Simulation summary

Calculations on bismuth interstitial in amorphous Ti38B25N37 (relaxed from the largest voids, site-averaged) with DFT-r2SCAN (remark: a learned potential made the glass) yield a QTAIM charge of Bi at the equilibrium position of -0.24 e, a Bader volume of Bi at rest of 25.8 Å³, a local magnetic moment of Bi in the relaxed position of 0 μ_B and a nearest-neighbour distance from Bi at its equilibrium position of 2.45 Å. With DD-r²SCAN, we obtain for the Lu_Hf–Ta_Hf pair in monoclinic hafnia (space group P2_1/c) (ground-state structure at each charge state q) (remark: the supercell may bias an open shell's anisotropy; not checked against measurements) a lowest principal value of the force dipole tensor at defect charge q = +1, Fermi level at the top of the valence band (positive when it dilates the crystal) of 0.4 eV, an elastic dipole tensor, middle principal component, q = +1, EF at VBM, positive if the defect expands the lattice of 2.1 eV and a largest principal elastic dipole component, q = +1, Fermi level referenced to and set at the VBM (positive sign for lattice dilation) of 3.9 eV. Calculations on the bond-breaking step SiH(CH3)3* → Si(CH3)3* + hydrogen adatom on iridium (111) with a preadsorbed CH3 density of 7.8 nm⁻² (supercell area of 1.03 nm²) with optB88-vdW//rev-vdW-DF2 (remark: the same calculation in rev-vdW-DF2 missed its lab check on clean surfaces' barriers; the barrier may be too high, as the path starts above the reactants' lowest state; the layer rearranges into a higher form than its reference, and a lower one may exist; the clean surface's value is doubtful) yield an ETS(covered) − ETS(clean), both relative to the gas phase of 1.59 eV. With rev-vdW-DF2//r²SCAN+rVV10, we obtain for the reaction Si-O-H* + ZrCl4 → Si-O-ZrCl3* + HCl (next cycle's ligand exchange; following O-H* + SiCl4 → O-SiCl3* + HCl and then O-SiCl3* + H2O → O-SiCl2(OH)* + HCl and then O-SiCl2(OH)* + H2O → O-SiCl(OH)2* + HCl and then O-SiCl(OH)2* + H2O → O-Si(OH)3* + HCl; the grafted Si is bonded to one O of the surface) on SiO2(101) (α-cristobalite, 4.9 single silanols/nm²) (cell area 1.63 nm²) (remark: not checked against measurements) an adsorption energy E_ads of the reactant (negative = exothermic) of -1.22 eV, an energy of the separated products relative to the separated reactants of -0.47 eV, an energy change on going from infinitely separated reactants to surface-bound products, before any desorb of -0.76 eV and an E_des of the gas-phase product of 0.28 eV. With DFT-r2SCAN, we obtain for Pd_Si in tetragonal molybdenum disilicide (space group I4/mmm) a q_Bader(Pd) of -0.78 e, a magnetic moment on the Pd atom of 0 μ_B, an Ω_rel of 5.2 Å³, a shortest palladium-silicon distance of 2.49 Å and a shortest palladium-molybdenum distance of 2.69 Å. Calculations on a Ga atom (bonded to 5 O; 3.71 Å from the defect) at an O vacancy holding one H (charge -1; as H on metal; the missing O was bonded to 3 Ga; nearest metals Ga at 2.0 Å, Ga at 2.2 Å, Ga at 2.2 Å, Ga at 3.4 Å and In at 3.5 Å) in amorphous indium-gallium oxide (1:5 In:Ga) with DFT-r2SCAN (remark: such values missed their lab check; a learned potential made the glass; it may ionize in a larger cell; metals trap two of the electrons, and in HSE06 such forms are almost never as stable as charge +1) yield a NQCC C_Q for Ga-71 of 11.2 MHz and a quadrupolar asymmetry parameter ηQ of 0.80. With harmonic transition-state theory on optB88-vdW//rev-vdW-DF2, we obtain for the reaction Hf(NH2)(Cp)* → Hf(NH2)* + (Cp)* on Hf/N-terminated HfN(100) (remark: the same calculation in rev-vdW-DF2 missed its lab check on barriers; the saddle has no imaginary mode on a rigid slab; close to its periodic image, so may depend on the cell's size; DFT didn't follow the whole path) a log₁₀ of the forward rate constant kf (s⁻¹) at 200 °C of -4.7, a log₁₀ of the forward rate constant kf (s⁻¹) at 300 °C of -1.6, a log₁₀ of the forward rate constant kf (s⁻¹) at 400 °C of 0.6 and a log10 kb (s⁻¹ per site, unit coverages) at 300 °C of 7.9. Calculations on oxygen vacancy (V_O) in the vicinity of the HfO2/GaN(0001) interface (a-HfO2/GaN(000-1) N-face, interface 2, 2.1 Å into the a-HfO2, site bonded to 3 Hf, EF = E_VBM(GaN), O2 molecule reference) with DFT-HSE06 (remark: one site in one model; a lower structure may be missing; not checked against measurements) yield a formation energy for a defect charge of +2 of 1.10 eV.